Within r2SCAN on HSE06 geometries, the O_N-C_N complex in cubic boron nitride (charge +1, spin 1/2, about C1 symmetry, nucleus: B with 1 C at 1.53 Å, 2 N at 1.53 to 1.54 Å and 1 O at 1.67 Å, 1.53 Å from the atom with the most spin) (remark: in a test radical the isotropic part was over 25% off the all-electron value) is found to have an isotropic ¹¹B hyperfine coupling a of -16.4 MHz and an axial ¹¹B hyperfine coupling b (A∥ = a + 2b) of 1.50 MHz.